compound, space group, functional, energy cost of exfoliation per unit area (ΔE_exf) [meV/Å²], energy of exfoliation [meV per atom], E_exf (unrelaxed layer) [meV/Å²], monolayer density of states at the Fermi level [per eV per atom], monolayer work function [eV]
monoclinic SbTe5, P2/m, r2SCAN+rVV10, 21.3, 112, 30.0, 0.35, 5.05